DFT results

- Sr4Ti3Nb2O15 [R-3m]: r²SCAN ∂Eg/∂p 11.4 meV/GPa, calculated volumetric deformation potential of the energy gap -2.20 eV, calculated direct band gap deformation potential ∂Eg,dir/∂ln V -2.25 eV, bulk modulus B 194 GPa
- Ba3CaNb2O9 [P-3m1]: r²SCAN ∂Eg/∂p 10.1 meV/GPa, calculated volumetric deformation potential of the energy gap -1.31 eV, calculated direct band gap deformation potential ∂Eg,dir/∂ln V -2.15 eV, bulk modulus B 130 GPa